Calculated properties

Calculations on the NaCl(100)/Ag$_{2}$ZnSnS$_{4}$(110) interface, lattice match 2 with r2SCAN+rVV10 yield a W$_{sep}$ of 0.212 J/m2, a minimum interfacial distance of 2.62 Å and an interface dipole (ID) of -1.00 eV.

With r2SCAN+rVV10 with HSE06 band edges, we obtain for the YScO$_{3}$(100)/Y$_{2}$MoO$_{6}$(010) heterojunction a valence band offset of YScO$_{3}$ with respect to Y$_{2}$MoO$_{6}$ of 0.117 eV and a conduction band offset of YScO$_{3}$ with respect to Y$_{2}$MoO$_{6}$ of 3.09 eV.